Computed values

Sc8C2N3 (space group C2/m)
functional: r2SCAN
real part of the dielectric constant at a wavelength of 633 nm: 6.4
ε″(633 nm): 12

CGeTi₃ (space group Pnma, no. 62)
functional: r2SCAN
mean Bader basin volume V_Bader of Ti: 10.7 Å^3
mean Bader basin volume V_Bader of Ge: 23.4 Å^3
mean Bader basin volume V_Bader of C: 13.3 Å^3

CsGdSTe (space group P6̄m2, no. 187)
functional: r2SCAN+rVV10
ab-plane effective electron mass: 0.53 mₑ
conduction-band effective mass along c: 0.85 mₑ

fresnoite-type H₈N₂O₈V₃
functional: r2SCAN+U+rVV10
2p orbital population per N atom (occupied states): 4.2
N 2p-band center vs. VBM (occupied states): -8.86 eV
1s orbital population per H atom (occupied states): 0.4
H 1s-band center vs. VBM (occupied states): -8.87 eV
3d orbital population per V atom (occupied states): 3.0
V 3d-band center vs. VBM (occupied states): -4.61 eV